DFT results

- monoclinic Al1 Ga1 Ni3 Zn2 in C2/m, monoclinic: BLYP (remark: doubtful: it includes the strain energy of another functional's geometry) energy of mixing from Ni3Zn3Ga and Ni3Al3Ga in the R-3m structure -3.432 meV/atom